Computed values

Y2CoNi3Si2Ge2 [I212121, #24] by optPBE-vdW (remark: doubtful: it includes the strain energy of another functional's geometry) → formation energy from the elements -0.71 eV per atom
TaV3Mn4Co8 [Pm-3m, #221] by PBEsol → formation energy from the elements -0.09 eV per atom
YIrO4 [P21/c, #14] by PBEsol → formation energy from the elements -1.99 eV per atom
Ni3In2 [P63/mmc] by r2SCAN+rVV10 (remark: doubtful: it includes the strain energy of another functional's geometry) → formation energy from the elements -0.16 eV per atom
Sc2Co3Ga [P63/mmc, #194] by PET-OMat-S (machine-learned potential) → formation energy from the elements -0.44 eV per atom
FeRuRh8Ni2 [Cm, #8] by MACE-MPA-0 (machine-learned potential) → formation energy from the elements 0.03 eV per atom
Mg3Ni2In2 [R-3m, #166] by r2SCAN+rVV10 (remark: doubtful: it includes the strain energy of another functional's geometry) → formation energy from the elements -0.18 eV per atom
SrSn2Se3 [P-3m1] by SevenNet-0 (machine-learned potential) → formation energy from the elements -0.96 eV per atom
InGaTe5 [Cmc21, #36] by rev-vdW-DF2 → formation energy from the elements -0.20 eV per atom
ScTaC2 [Pmmn, #59] by PBEsol → formation energy from the elements -0.74 eV per atom
monoclinic Y2O3 by TM (remark: doubtful: it includes the strain energy of another functional's geometry) → formation energy from the elements -3.67 eV per atom [experimental value: Y2O3 (Ia-3): formation enthalpy = -1906.7 kJ/mol, or -3.9523 eV/atom]
Rh2AgAuP4O16 [C2/m, #12] by PBEsol (remark: doubtful) → formation energy from the elements -1.48 eV per atom